monoclinic Ba2Bi2O5 (P2_1/c, No. 14) was studied in HSE06, where its heat of formation equals -1.9 eV per atom.
Within r2SCAN, tetragonal Ta2NbAu2 (I4/mmm, No. 139) is found to have a modulus of rigidity of 71 GPa and a Young's modulus of 190 GPa.
tetradymite-type Bi2Te2Se (R-3m) was studied in r2SCAN+rVV10, where its ρ_calc equals 7.52 g/cm³, its E_hull (compound itself excluded from the hull) equals -12 meV/atom and its cohesive energy equals 2.88 eV per atom. In experiments on it, the density is 7.5 g/cm³ (kawazulite).
monoclinic Ca3MoO6 (P2_1/c, No. 14) was studied in the Bethe-Salpeter equation (on r2SCAN's bands), where its Bethe-Salpeter binding energy E_b of the first singlet exciton equals 1.430 eV, its energy of the lowest singlet exciton relative to the lowest triplet equals 415.9 meV, its oscillator strength of the first bright exciton along its strongest polarization direction equals 0.3 per nm³, its total oscillator strength density of the lowest-lying bright exciton equals 0.11 per nm³, its energy of the first non-dark singlet exciton relative to the lowest singlet equals 430 meV and its energy of the first bright exciton relative to the lowest singlet exciton equals 539 meV.